## Mn2Co2N (P4/mmm, no. 123), -2% (110) biaxial strain
PBEsol results
volume per atom: 9.9 A^3/atom

## CsLiClBr (R3m, no. 160), P = 1.5 GPa
PET-OMat-S+D3(BJ) (machine-learned potential) results
volume per atom: 27.0 A^3/atom